Simulation summary

ferroelectric orthorhombic HfO₂, W substituting for Hf, total spin moment of 0 μB in the -4 charge state and 1 μB in the -5 charge state by HSE06 + one-dimensional multiphonon theory (remark: one charge is never the lowest (negative U); an unsure charge correction; the repulsion is overstated; such values missed their lab check badly, and real capture can be far faster) -> σ_n(T = 300 K) for direct multiphonon capture of an electron at a defect of charge -4 1.3e-23 cm², σ_n(T = 450 K) for direct multiphonon capture of an electron at a defect of charge -4 3.2e-22 cm², nonradiative electron capture coefficient at 300 K, direct multiphonon emission, for a center initially in charge state -4 1.1e-16 cm³/s, activation energy of the electron capture cross-section near 300 K, charge state -4 0.22 eV
β-Si₃N₄, H–H defect pair (Hᵢ–Hᵢ), total spin moment of 0 μB in the +2 charge state and 1 μB in the +1 charge state by r2SCAN + one-dimensional multiphonon theory with HSE06 coupling (remark: one charge is never the lowest (negative U); the pair isn't bound at some charges; one vibration describes it poorly; such values missed their lab check badly, and real capture can be far faster) -> σ_p (direct multiphonon, 300 K, q = +1) 3.3e-21 cm²
InGaZnO₄ in P2/m, no. 10, Ga–Zn defect pair (Ga_Zn–Zn_Ga), cation-ordered structure, total magnetic moment 1 μB for q = +1 and 0 μB for q = 0, metastable configuration at q = +1 by HISS + one-dimensional multiphonon theory with HSE06 coupling (remark: other routes probably dominate; such values missed their lab check badly, and real capture can be far faster) -> σ_n(T = 300 K) for direct multiphonon capture of an electron at a defect of charge +1 1.8e-24 cm²
4H-SiC in P6₃mc, no. 186, C–P defect pair (C_Si–P_Si), both defects at cubic (k) sites of the Si sublattice, net magnetic moment 0 μB when the charge is +1 and 1 μB when it is 0 by DD-r2SCAN + one-dimensional multiphonon theory with HSE06 coupling (remark: one charge is never the lowest (negative U); from an extrapolated curve; other routes probably dominate; such values missed their lab check badly, and real capture can be far faster) -> σ_n(T = 300 K) for direct multiphonon capture of an electron at a defect of charge +1 1.9e-16 cm²
diamond cubic Si in Fd3̄m, no. 227, Ge–Te defect pair (Ge_Si–Te_Si), total spin moment of 1 μB in the +1 charge state and 0 μB in the 0 charge state by r2SCAN + one-dimensional multiphonon theory with HSE06 coupling (remark: depends on the cell's size; from an extrapolated curve; other routes probably dominate; such values missed their lab check badly, and real capture can be far faster) -> σ_n(T = 300 K) for direct multiphonon capture of an electron at a defect of charge +1 7e-15 cm²
wurtzite AlN, Pt substituting for Al, total spin moment of 1 μB in the -2 charge state and 0 μB in the -3 charge state by HSE06 + one-dimensional multiphonon theory (remark: the carrier changes its orbital on the way; such values missed their lab check badly, and real capture can be far faster) -> σ_n(T = 300 K) for direct multiphonon capture of an electron at a defect of charge -2 1e-19 cm², σ_n(T = 150 K) for direct multiphonon capture of an electron at a defect of charge -2 2.8e-21 cm², σ_n(T = 450 K) for direct multiphonon capture of an electron at a defect of charge -2 6e-19 cm², nonradiative electron capture coefficient at 300 K, direct multiphonon emission, for a center initially in charge state -2 2.1e-12 cm³/s, activation energy of the electron capture cross-section near 300 K, charge state -2 0.12 eV
corundum (Al₂O₃), C substituting for O, total spin moment of 1 μB in the +1 charge state and 2 μB in the 0 charge state by HISS + one-dimensional multiphonon theory with HSE06 coupling (remark: one charge is never the lowest (negative U); a lower electronic state was found; the carrier changes its orbital on the way; one vibration describes it poorly; from an extrapolated curve; such values missed their lab check badly, and real capture can be far faster) -> σ_n(T = 300 K) for direct multiphonon capture of an electron at a defect of charge +1 2.4e-14 cm²
hexagonal GaN, O–H defect pair (O_N–Hᵢ), net spin moment: 1 μB for charge +1, 0 μB for charge 0, metastable defect configuration for charge +1 by HISS + one-dimensional multiphonon theory with HSE06 coupling (remark: one charge is never the lowest (negative U); the pair isn't bound at some charges; other routes probably dominate; such values missed their lab check badly, and real capture can be far faster) -> σ_n(T = 300 K) for direct multiphonon capture of an electron at a defect of charge +1 1.1e-15 cm²